Computed values

r²SCAN+rVV10 run on Ge46S40Te14 glass (remark: a learned potential made the glass) finished: density = 4.094 g/cm³, Young's modulus = 29.9 GPa, mean coordination = 2.89, mean bond length = 2.440 Å, formation energy = -0.123 eV/atom
r²SCAN+rVV10 run on B0.67Si0.33O1.09N0.38 glass (remark: a learned potential made the glass) finished: density = 2.115 g/cm³, Young's modulus = 66.8 GPa, mean coordination of the cations = 3.31, mean bond length = 1.502 Å, formation energy = -2.16 eV/atom